{"formula": "A15 IrCr3", "case": "Ag at the Ir position, sublattice concentration 1/8", "xc": "DFT (PBEsol)", "substitution energy [eV]": 2.59}
{"formula": "tetragonal GaPt6Cr", "sg": "No. 123", "case": "Al at the Ga position, sublattice concentration 1/4", "xc": "PET-OMat-S (machine-learned potential)", "substitution energy [eV]": -1.01}
{"formula": "trigonal VWS3Se", "sg": "No. 156", "case": "P at the S position (site 1 of 6), sublattice concentration 1/18", "xc": "rVV10", "substitution energy [eV]": 1.78}
{"formula": "MgPt2Zn2Ga2", "sg": "R-3m", "case": "Ni substituting for Pt, 1 in 8", "xc": "r2SCAN meta-GGA", "substitution energy [eV]": 1.19}
{"formula": "tetragonal yttrium dicarbide", "case": "Mo at the Y position, sublattice concentration 1/16", "xc": "r2SCAN meta-GGA", "substitution energy [eV]": 4.11}
{"formula": "orthorhombic In3Zn4Sr2Ge", "sg": "No. 21", "case": "Tl at the In position (4-fold site), sublattice concentration 1/9", "xc": "r2SCAN meta-GGA", "substitution energy [eV]": 0.39}
{"formula": "BiTaO4", "sg": "P-1", "case": "K substituting for Bi (site 2 of 2), 1 in 4", "xc": "DFT (PBEsol)", "substitution energy [eV]": 1.71}
{"formula": "tetragonal bismuth oxyselenide", "sg": "No. 139", "case": "Ag at the Bi position, sublattice concentration 1/10", "xc": "HSE06 hybrid DFT", "remark": "doubtful: it includes the strain energy of another functional's geometry", "substitution energy [eV]": 2.28}
{"formula": "hexagonal Pt2B", "sg": "No. 194", "case": "Ir at the Pt position, sublattice concentration 1/16", "xc": "HSE06 hybrid DFT", "remark": "doubtful: it includes the strain energy of another functional's geometry", "substitution energy [eV]": 0.30}
{"formula": "tetragonal AlZn2LiO4", "sg": "No. 121", "case": "Pb at the Al position, sublattice concentration 1/5", "xc": "SCAN+rVV10", "remark": "doubtful: it includes the strain energy of another functional's geometry", "substitution energy [eV]": 7.22}
{"formula": "hexagonal AlZnNb4C2", "sg": "No. 187", "case": "N at the C position, sublattice concentration 1/8", "xc": "HSE06 hybrid DFT", "substitution energy [eV]": -0.63}
{"formula": "cubic perovskite barium zirconium oxide", "case": "Lu at the Ba position, sublattice concentration 1/8", "xc": "r2SCAN meta-GGA", "remark": "doubtful", "substitution energy [eV]": 2.29}
{"formula": "beta-hafnium molybdate", "sg": "No. 15", "case": "Bi at the Hf position, sublattice concentration 1/4", "xc": "r2SCAN meta-GGA", "remark": "doubtful", "substitution energy [eV]": 8.88}
{"formula": "Ba2VO4", "sg": "P21/c", "case": "P substituting for O (site 3 of 4), 1 in 16", "xc": "HSE06 hybrid DFT", "remark": "doubtful: it includes the strain energy of another functional's geometry", "substitution energy [eV]": 4.10}
{"formula": "monoclinic TaZr2TiSe8", "sg": "No. 12", "case": "As at the Se position (site 1 of 4), sublattice concentration 1/16", "xc": "r2SCAN+D3(BJ)", "substitution energy [eV]": 1.18}
{"formula": "K2NiF4-type dibarium stannate", "case": "Si at the O position (next to 1 Sn), sublattice concentration 1/20", "xc": "HSE06 hybrid DFT", "substitution energy [eV]": 7.92}
{"formula": "tetragonal In6Ir", "sg": "No. 123", "case": "Cd at the In position (site 1 of 3), sublattice concentration 1/24", "xc": "rev-vdW-DF2", "remark": "doubtful: it includes the strain energy of another functional's geometry", "substitution energy [eV]": 0.01}
{"formula": "HfTi3C2N2", "sg": "P4mm", "case": "Mo substituting for Ti (site 1 of 3), 1 in 12", "xc": "HSE06 hybrid DFT", "remark": "doubtful: it includes the strain energy of another functional's geometry", "substitution energy [eV]": 3.19}
{"formula": "monoclinic PdHf2Si2", "sg": "No. 12", "case": "As at the Si position (next to 5 Hf, 3 Pd and 1 Si), sublattice concentration 1/12", "xc": "PET-OMAD-S (machine-learned potential)", "substitution energy [eV]": 0.62}
{"formula": "monoclinic Ga3In3P2Sb4", "sg": "No. 8", "case": "Sn at the In position (site 1 of 3), sublattice concentration 1/9", "xc": "r2SCAN+SOC", "remark": "doubtful: it includes the strain energy of another functional's geometry", "substitution energy [eV]": 0.55}
{"formula": "monoclinic Ca4PBr5", "sg": "No. 12", "case": "Ge at the P position, sublattice concentration 1/4", "xc": "BEEF-vdW", "remark": "doubtful: it includes the strain energy of another functional's geometry", "substitution energy [eV]": 2.66}
{"formula": "Ba3Ga2Si4", "sg": "C2/m", "case": "Sn substituting for Ga, 1 in 6", "xc": "r2SCAN meta-GGA", "substitution energy [eV]": 0.54}
{"formula": "tetragonal nickel(II) aluminate", "sg": "No. 141", "case": "Au at the Ni position, sublattice concentration 1/4", "xc": "WC", "remark": "doubtful: it includes the strain energy of another functional's geometry", "substitution energy [eV]": 2.92}
{"formula": "α-molybdenum diboride", "sg": "No. 191", "case": "Zn at the Mo position, sublattice concentration 1/8", "xc": "PBEsol+D3(BJ)", "substitution energy [eV]": 1.95}
{"formula": "MgCd2STe2", "sg": "P3m1", "case": "V substituting for Cd (next to 3 S and 1 Te), 1 in 8", "xc": "r2SCAN+D3(BJ)", "substitution energy [eV]": 0.74}
{"formula": "monoclinic Al6Fe5", "sg": "No. 12", "case": "Ni at the Fe position (8-fold site), sublattice concentration 1/15", "xc": "MACE-MPA-0 (machine-learned potential)", "substitution energy [eV]": -0.92}
{"formula": "fergusonite lutetium orthotantalate", "sg": "No. 15", "case": "Bi at the Lu position, sublattice concentration 1/4", "xc": "DFT (PBEsol)", "substitution energy [eV]": 6.35}
{"formula": "orthorhombic Cd2BeO3", "sg": "No. 36", "case": "Zn at the Cd position, sublattice concentration 1/16", "xc": "r2SCAN+SOC", "remark": "doubtful: it includes the strain energy of another functional's geometry", "substitution energy [eV]": -0.70}
{"formula": "chalcopyrite zinc tin diarsenide", "case": "Au at the Zn position, sublattice concentration 1/8", "xc": "mBEEF", "remark": "doubtful: it includes the strain energy of another functional's geometry", "substitution energy [eV]": 0.84}
{"formula": "ZrTe", "sg": "P-6m2", "case": "Se substituting for Te, 1 in 18", "xc": "DFT-LDA", "remark": "doubtful: it includes the strain energy of another functional's geometry", "substitution energy [eV]": -0.72}
{"formula": "monoclinic Nb3TaHf4N8", "sg": "No. 6", "case": "Zr at the Hf position (site 3 of 4), sublattice concentration 1/8", "xc": "r2SCAN+rVV10+SOC", "remark": "doubtful: it includes the strain energy of another functional's geometry", "substitution energy [eV]": -0.04}
{"formula": "orthorhombic Ga5AuTi6", "sg": "No. 71", "case": "W at the Ti position (next to 2 Au, 6 Ga and 4 Ti), sublattice concentration 1/18", "xc": "r2SCAN meta-GGA", "substitution energy [eV]": 1.18}